r2SCAN meta-GGA gives the C_Ge–S_Ge center in Ge (germanium) (at the measured lattice, charge +1, C3v symmetry, local vibrational mode: the highest of 2, 2-fold degenerate) a share of the mode's kinetic energy (on the defect's C) of 0.93, a share of the mode's kinetic energy (on a Ge 2.00 Å from the defect's C, the highest in share of 3 such) of 0.02, a share of the mode's kinetic energy (on a Ge 2.00 Å from the defect's C, the 2nd highest in share of 3 such) of 0.02 and a share of the mode's kinetic energy (on a Ge 2.00 Å from the defect's C, the 3rd highest in share of 3 such) of 0.02.

r2SCAN meta-GGA gives the H_i–H_i center in HfZrO4 (HZO) in Pc (polar orthorhombic phase, Hf and Zr in alternate (001) planes, charge -2, C1 symmetry, local vibrational mode: the 6th highest of 6, shared by the defect's H and H) a share of the mode's kinetic energy (on the defect's H with the shorter distance to its nearest Zr) of 0.62, a share of the mode's kinetic energy (on the defect's H with the longer distance to its nearest Zr) of 0.25 and a share of the mode's kinetic energy (on an O 2.25 Å from the defect's H) of 0.03.

r2SCAN meta-GGA predicts that the Li_Ga–Sc_Ga center in GaN (gallium nitride) (charge -2, Cs symmetry, local vibrational mode: the 8th highest of 9, in a phonon gap) has a share of the mode's kinetic energy (on the defect's Li) of 0.29, a share of the mode's kinetic energy (on an N 2.01 Å from the defect's Li, the higher in share of 2 such) of 0.23, a share of the mode's kinetic energy (on an N 2.01 Å from the defect's Li, the lower in share of 2 such) of 0.12, a share of the mode's kinetic energy (on a nearby Ga) of 0.07 and an angle of the motion from the c axis (for the defect's Li) of 85 degrees.

r2SCAN meta-GGA gives the Mg_Si–Ti_Si center in 4H-silicon carbide in P6_3mc (4H polytype, charge -1, C1 symmetry, local vibrational mode: the 3rd highest of 4, mostly of atoms other than the defect's Mg, in a phonon gap) a share of the mode's kinetic energy (on a C 2.06 Å from the defect's Mg) of 0.59, a share of the mode's kinetic energy (on the defect's Mg) of 0.08 and a share of the mode's kinetic energy (on a nearby Ti) of 0.07.

r2SCAN meta-GGA predicts that the P_Se–V_Se center in 2H-tungsten diselenide (2H polytype, at the measured lattice, charge -1, C1 symmetry, local vibrational mode: the highest of 3) has a share of the mode's kinetic energy (on the defect's P) of 0.88, a share of the mode's kinetic energy (on a W 2.41 Å from the defect's P) of 0.07, a share of the mode's kinetic energy (on a W 2.42 Å from the defect's P) of 0.02 and an angle of the motion from the c axis (for the defect's P) of 21 degrees.

r2SCAN meta-GGA predicts that N on As's site next to S on As's site in zinc-blende GaAs in F-43m (charge +1, Cs symmetry, local vibrational mode: the 3rd highest of 3) (remark: the cell may be too small) has a share of the mode's kinetic energy (on the defect's N) of 0.94 and an angle of the motion from a ⟨111⟩ direction (for the defect's N) of 1 degrees.

r2SCAN meta-GGA predicts that C on S's site next to Mo on W's site in 2H-WS2 in P63/mmc (2H polytype, at the measured lattice, charge 0, Cs symmetry, local vibrational mode: the 5th highest of 5, mostly of atoms other than the defect's C, in a phonon gap) has a share of the mode's kinetic energy (on a Mo 2.02 Å from the defect's C) of 0.44, a share of the mode's kinetic energy (on a W 2.02 Å from the defect's C) of 0.09, a share of the mode's kinetic energy (on a nearby W) of 0.08, a share of the mode's kinetic energy (on a nearby S) of 0.07 and a share of the mode's kinetic energy (on a W 2.01 Å from the defect's C) of 0.02.

r2SCAN meta-GGA gives Be on In's site in bixbyite In2O3 in Ia-3 (charge -1, C1 symmetry, local vibrational mode: the 3rd highest of 3 found about its light atoms, mostly of atoms other than the defect's Be, in a phonon gap) a share of the mode's kinetic energy (on an O 1.66 Å from the defect's Be) of 0.36, a share of the mode's kinetic energy (on an O 1.62 Å from the defect's Be) of 0.12, a share of the mode's kinetic energy (on an O 1.60 Å from the defect's Be) of 0.10, a share of the mode's kinetic energy (on a nearby O, the higher in share of 2 such) of 0.06, a share of the mode's kinetic energy (on the defect's Be) of 0.06 and a share of the mode's kinetic energy (on a nearby O, the lower in share of 2 such) of 0.04.

r2SCAN meta-GGA gives the B_Mg–Ti_Mg center in MgO (magnesium oxide) (charge +3, Cs symmetry, local vibrational mode: the 4th highest of 4) a share of the mode's kinetic energy (on the defect's B) of 0.59, a share of the mode's kinetic energy (on an O 1.41 Å from the defect's B, the highest in share of 3 such) of 0.08, a share of the mode's kinetic energy (on an O 1.41 Å from the defect's B, the 2nd highest in share of 3 such) of 0.08, a share of the mode's kinetic energy (on an O 1.41 Å from the defect's B, the 3rd highest in share of 3 such) of 0.08 and an angle of the motion from a ⟨111⟩ direction (for the defect's B) of 0 degrees.

r2SCAN meta-GGA predicts that Be on In's site next to Sn on In's site in zinc-blende InP in F-43m (charge 0, Cs symmetry, local vibrational mode: the 4th highest of 6, in a phonon gap) has a share of the mode's kinetic energy (on a P 2.28 Å from the defect's Be) of 0.42, a share of the mode's kinetic energy (on the defect's Be) of 0.13, a share of the mode's kinetic energy (on a P 2.26 Å from the defect's Be, the higher in share of 2 such) of 0.12, a share of the mode's kinetic energy (on a P 2.32 Å from the defect's Be) of 0.06, a share of the mode's kinetic energy (on a P 2.26 Å from the defect's Be, the lower in share of 2 such) of 0.03 and a share of the mode's kinetic energy (on a nearby Sn) of 0.02.

r2SCAN meta-GGA predicts that the V_Zn–H_i center in ZnTe (zinc telluride) (charge -1, C3v symmetry, local vibrational mode: the 2nd highest of 2, a bend or wag of H across its bond to Te, 2-fold degenerate) has a share of the mode's kinetic energy (on the defect's H) of 0.96.

r2SCAN meta-GGA gives the B_Ge–Sb_Si center in zinc-blende SiGe in F-43m (an ordered alloy, charge 0, C3v symmetry, local vibrational mode: the 3rd highest of 3, 2-fold degenerate, in a phonon gap) a share of the mode's kinetic energy (on a Si 2.09 Å from the defect's B, the highest in share of 3 such) of 0.17, a share of the mode's kinetic energy (on a Si 2.09 Å from the defect's B, the 2nd highest in share of 3 such) of 0.17, a share of the mode's kinetic energy (on a Si 2.09 Å from the defect's B, the 3rd highest in share of 3 such) of 0.17, a share of the mode's kinetic energy (on the defect's B) of 0.12, a share of the mode's kinetic energy (on a nearby Ge, the highest in share of 3 such) of 0.04 and a share of the mode's kinetic energy (on a nearby Ge, the 2nd highest in share of 3 such) of 0.04.

r2SCAN meta-GGA predicts that a B_i center in c-boron nitride (charge +1, D2d symmetry, local vibrational mode: the highest of 2, mainly a stretch of B-B) has a share of the mode's kinetic energy (on the defect's B) of 0.48, a share of the mode's kinetic energy (on a B 1.42 Å from the defect's B) of 0.48 and an angle of the motion from a ⟨100⟩ direction (for the defect's B) of 4 degrees.

r2SCAN meta-GGA gives the Al_Zn–In_Zn center in ZnSe (zinc selenide) (charge 0, Cs symmetry, local vibrational mode: the 2nd highest of 3) a share of the mode's kinetic energy (on the defect's Al) of 0.81, a share of the mode's kinetic energy (on a Se 2.46 Å from the defect's Al, the higher in share of 2 such) of 0.07, a share of the mode's kinetic energy (on a Se 2.46 Å from the defect's Al, the lower in share of 2 such) of 0.07 and an angle of the motion from a ⟨110⟩ direction (for the defect's Al) of 0 degrees.